DFT results

r²SCAN gives the (111) surface plane of Hf3GeO8 (P-43m, No. 215) (terminated by O over 3 O and, on the other side, terminated by 3 O over O) a mean surface energy of 1.46 J/m², a filled surface states above valence top of 0.86 eV, an empty surface states below conduction bottom of 0.41 eV and a mean tensile surface stress averaged over directions of 3.3 N/m.
r2SCAN+U gives a configurationally random alloy of LaTi0.375V0.625O3 (P21/c, No. 14) a formation energy of -3.39 eV per atom.
r²SCAN gives a defect pair of substitutional Ge on the Al site and substitutional Zn on the Al site (Ge_Al–Zn_Al) in AlN a metastable transition level above valence band (-1/-2) of 4.19 eV.
HSE predicts that substitutional Zr on the Bi site (Zr_Bi) in Bi5O7(NO3) (P21/c, No. 14) (at (0.35, 0.69, 0.91) on a 4e lattice site) (remark: further charges may be stable) has a transition level above valence band (+1/0) of 3.31 eV and a transition level below conduction band (+1/0) of 0.60 eV.
r²SCAN gives electron self-trapping in ordered CdSn0.5Ge0.5P2 (I-4, No. 82) (remark: no self-trapped carrier was found) a trapping energy of 0.00 eV.
r2SCAN+U gives the (001) surface of Fe2GeO4 (I41/a) (ending in half a plane of Fe2O4 over Ge, Fe2O4 and Ge) a moment within spheres of topmost atoms (Fe) of 3.10 μB.
r2SCAN with HSE06 band edges predicts that substitutional C on the P site (C_P) in ordered BeSn0.5Ge0.5P2 (I-4, No. 82) (optimal growth conditions for forming the defect) has a formation energy with Fermi level at valence band top (charge 0) of 2.86 eV and a formation energy with Fermi level at valence band top (charge -1) of 2.90 eV.
r²SCAN predicts that the (102) surface plane of Cd2OSe (I-42d, No. 122) (terminated by Cd over Cd2O2Se2) has a surface energy of 0.52 J/m².
HSE predicts that a native O interstitial (O_i) in BaSi4O9 (P321, No. 150) has a transition level above valence band (+2/0) of 1.00 eV, a transition level below conduction band (+2/0) of 5.46 eV, a transition level above valence band (0/-1) of 3.51 eV, a transition level below conduction band (0/-1) of 2.94 eV, a transition level above valence band (-1/-2) of 4.79 eV and a transition level below conduction band (-1/-2) of 1.66 eV.
HSE predicts that substitutional C on the O site (C_O) in BiB3O6 (Pca21, No. 29) (4a position with (x, y, z) = (0.21, 0.31, 0.54)) has a transition level above valence band (+1/0) of 2.44 eV, a transition level below conduction band (+1/0) of 2.93 eV, a transition level above valence band (0/-2) of 3.16 eV and a transition level below conduction band (0/-2) of 2.21 eV.
r2SCAN with HSE06 band edges gives substitutional N on the Bi site (N_Bi) in half-Heusler DyPdBi (optimal growth conditions for forming the defect) a formation energy with Fermi level in mid gap of 4.32 eV.
r2SCAN+rVV10 predicts that the (013) surface plane of Rb2CuBr3 (Pnma, No. 62) (terminated by Cu over Rb) has a calculated gap at face of 2.32 eV.